Simulation summary

formula  symmetry  system  functional  result
NbHf2Se2Te4  P3m1, no. 156  +1% axial strain in the [11-20] direction  r²SCAN+D3(BJ)  volume 27.6 Å³ per atom
CoNiCu  P3m1  -  GGA-PBEsol  longitudinal speed of sound in a polycrystal 5.953 km/s; transverse speed of sound in a polycrystal 3.146 km/s; elastic Debye temperature 475.4 K
Mg6Ni3RhCo2  Immm, no. 71  ε_biax = +1% in the (001) plane  r²SCAN  lattice constant a 4.307 Å; lattice constant b 6.093 Å; lattice constant c 12.72 Å; density 5.398 g/cm³; mean distance to the nearest neighbour 2.598 Å; shortest distance from Mg to its first shell of neighbours 2.587 Å
NiIr4  R-3m, no. 166  ε_biax = -2% in the (0001) plane  r²SCAN  lattice constant a 2.645 Å; lattice constant c 32.67 Å; density 20.83 g/cm³; mean distance to the nearest neighbour 2.600 Å; shortest distance from Ir to its first shell of neighbours 2.570 Å; longest distance from Ir to its first shell of neighbours 2.725 Å